compound	symmetry	system	functional	result
tetragonal HNi5	I4/m, No. 87	double counting: fixed, kelvin: 600	PBEsol+DMFT at 600 K with a fixed double counting	minimum of the magnetic-ion character at the VBM and at the CBM (DMFT, 0 if gapless or if the gap is set by a wide band) 0.0 %
orthorhombic FeSbSe	Pmn21, No. 31	double counting: fixed, kelvin: 600	PBEsol+DMFT at 600 K with a fixed double counting	minimum of the magnetic-ion character at the VBM and at the CBM (DMFT, 0 if gapless or if the gap is set by a wide band) 0.0 %
cubic AsNiSe	P213, No. 198	-	PBEsol+DMFT at 600 K with a fixed double counting	minimum of the magnetic-ion character at the VBM and at the CBM (DMFT, 0 if gapless or if the gap is set by a wide band) 0.0 %
cubic Fe6GaZn	Fm-3m, No. 225	double counting: fixed, kelvin: 600	PBEsol+DMFT at 600 K with a fixed double counting	minimum of the magnetic-ion character at the VBM and at the CBM (DMFT, 0 if gapless or if the gap is set by a wide band) 0.0 %
cubic C2MnO5	Fd-3m, No. 227	double counting: following, kelvin: 600	PBEsol+DMFT at 600 K	minimum of the magnetic-ion character at the VBM and at the CBM (DMFT, 0 if gapless or if the gap is set by a wide band) 65 %; average long-lived magnetic moment of the Mn atoms from DMFT 4.9 Bohr magnetons
MgCr2O4	Fd-3m	double counting: following, kelvin: 600	PBEsol+DMFT at 600 K	minimum of the magnetic-ion character at the VBM and at the CBM (DMFT, 0 if gapless or if the gap is set by a wide band) 82 %; average long-lived magnetic moment of the Cr atoms from DMFT 2.9 Bohr magnetons
hexagonal Ge6Mn6Ti	P6/mmm, No. 191	double counting: fixed, kelvin: 600	PBEsol+DMFT at 600 K with a fixed double counting	minimum of the magnetic-ion character at the VBM and at the CBM (DMFT, 0 if gapless or if the gap is set by a wide band) 0.0 %
Sr2PbO4-type GeMn2O4	-	double counting: following, kelvin: 600	PBEsol+DMFT at 600 K	minimum of the magnetic-ion character at the VBM and at the CBM (DMFT, 0 if gapless or if the gap is set by a wide band) 0.0 %
monoclinic GeLi3O5V	C2/m, No. 12	double counting: following, kelvin: 600	PBEsol+DMFT at 600 K	minimum of the magnetic-ion character at the VBM and at the CBM (DMFT, 0 if gapless or if the gap is set by a wide band) 87 %
cubic HMn3Ti3	Fd-3m, No. 227	double counting: fixed, kelvin: 600	PBEsol+DMFT at 600 K with a fixed double counting	minimum of the magnetic-ion character at the VBM and at the CBM (DMFT, 0 if gapless or if the gap is set by a wide band) 0.0 %
FeBe3	P-4m2	double counting: fixed, kelvin: 600	PBEsol+DMFT at 600 K with a fixed double counting	minimum of the magnetic-ion character at the VBM and at the CBM (DMFT, 0 if gapless or if the gap is set by a wide band) 0.0 %
orthorhombic MgMn2Ni3Si3	Pnma, No. 62	double counting: fixed, kelvin: 600	PBEsol+DMFT at 600 K with a fixed double counting	minimum of the magnetic-ion character at the VBM and at the CBM (DMFT, 0 if gapless or if the gap is set by a wide band) 0.0 %
trigonal Co2Fe6Ti3Y	P3m1, No. 156	double counting: fixed, kelvin: 600	PBEsol+DMFT at 600 K with a fixed double counting	minimum of the magnetic-ion character at the VBM and at the CBM (DMFT, 0 if gapless or if the gap is set by a wide band) 0.0 %
orthorhombic CrCs2Se2	Ibam, No. 72	u: 6.3, double counting: following, kelvin: 600	PBEsol+DMFT at 600 K with U = 6.3 eV	minimum of the magnetic-ion character at the VBM and at the CBM (DMFT, 0 if gapless or if the gap is set by a wide band) 0.0 %
NiPd3Zn	P4/nmm	double counting: following, kelvin: 600	PBEsol+DMFT at 600 K	minimum of the magnetic-ion character at the VBM and at the CBM (DMFT, 0 if gapless or if the gap is set by a wide band) 0.0 %
orthorhombic ClCo2Te2Tl2	Cmmm, No. 65	double counting: following, kelvin: 600	PBEsol+DMFT at 600 K	minimum of the magnetic-ion character at the VBM and at the CBM (DMFT, 0 if gapless or if the gap is set by a wide band) 0.0 %